According to rev-vdW-DF2, the band of the antisymmetric C-H stretch of CH2 bonded to two C (one mode per cell) at the reacting site before the step O-H* + O-Ru(EtCp)* → (O)2Ru* + EtCpH (earlier: Ru(EtCp)(dmpd) binds at O-H and loses dmpd as Hdmpd; dmpd = 2,4-dimethylpentadienyl) on a-SiO2 terminated by OH at an areal density of 4.1 nm⁻² (1.5 nm² per periodic cell) (remark: one small patch, and a learned potential made the glass) has an average length of the stretching bonds of 1.105 angstrom.

According to r²SCAN+rVV10, the band of the O-H stretch of hydrogen-bonded OH bonded to Si (one mode per cell) at the reacting site after the step O-Si(SiCl3)Cl2* + H2O → O-Si(SiCl3)Cl(OH)* + HCl (earlier: Si2Cl6 binds at O-H and loses Cl as HCl; SiCl3 = trichlorosilyl) on amorphous InGaZnO4 with 6.9 OH per nm² (1.2 nm² cell) (remark: one small patch, and a learned potential made the glass; the product may have lower forms) has an average length of the stretching bonds of 0.997 angstrom, a Cartesian interatomic force constant along the bond of 33.9 eV/Å² and a d(H···O) of 1.66 angstrom.

At the PBEsol level, the band of the Hf-N stretch of N bonded to two C and Hf (mixed with the rock of CH3 bonded to N; one mode per cell) at the reacting site before the step N-Hf(NH2)(NMe2)2* + NH3 → N-Hf(NH2)2(NMe2)* + HNMe2 (earlier: Hf(NMe2)4 binds at N-H and loses NMe2 as HNMe2, then NH3 replaces the grafted group's NMe2 with NH2, releasing HNMe2) on β-Si3N4(0001) covered with NH2 (6.0 nm⁻²) and NH (6.0 nm⁻²) (1.5 nm² per periodic cell) shows an average length of the stretching bonds of 2.057 angstrom.

According to rev-vdW-DF2, the band of the antisymmetric C-H stretch of CH3 bonded to Si (6 modes per cell) at the reacting site after the step O-H* + SiMe3(NMe2) → O-SiMe3* + HNMe2 on OH–Si(111) with one OH on every atop site (1.2 nm² per periodic cell) (remark: an idealized termination; the product may have lower forms) has an average length of the stretching bonds of 1.103 angstrom.

At the PBEsol level, the band of the O-H stretch of hydrogen-bonded OH bonded to two Hf (4 modes per cell) on hydroxylated m-HfO2(001) surface at a bridging OH coverage of 7.6 nm⁻² (1.1 nm² per periodic cell) shows an average length of the stretching bonds of 1.002 angstrom.

According to rev-vdW-DF2, the band of the symmetric Mo-B stretch of B bonded to four Mo (one mode per cell) at the reacting site after the step BH3 → BH2* + H* on bare Mo(110) (1.1 nm² cell) (remark: the product may have lower forms) has an average length of the stretching bonds of 2.353 angstrom.